compound & symmetry & functional & remark & min. optical phonon freq. at Γ (imag. as negative) [1/cm] \\
\hline
monoclinic GeSc6Te5 & C2/m & GGA-PBEsol & - & 55.88 \\
tetragonal MgRh5Zr4 & P4/mmm & SevenNet-0 (machine-learned potential) & doubtful: it relaxed to a cell whose proportions differ from the given one's by over 8% & 37.76 \\